DFT results

compound, system, functional, remark, formation energy at the electrode's Fermi level (against H2 molecules) [eV]
H_i in an a-HfO2 stack between TiN(111) electrodes with 5.2 O/nm² in excess, "0.9 Å from the electrode's outer plane at interface 1, 8.6×10¹³ per cm²", r²SCAN, one site in one model; includes a wider rearrangement of the stack; not checked against measurements, -0.68